formula	system	theory	remark	on-site force constant of S along the softest direction [eV/Å²]	on-site force constant of S along the intermediate principal axis [eV/Å²]	on-site force constant of S along the stiffest direction [eV/Å²]
4H-SiC	substitutional S impurity at the C site, polytype 4H, site C_h, charge state 0	DFT-HSE06	from a small supercell, whose images affect the defect strongly	13.6	21.1	21.2
diamond-cubic Ge	substitutional S, q = +1, 1 unpaired spin	DFT-HSE06	from a small supercell, whose images affect the defect strongly	3.7	3.7	5.8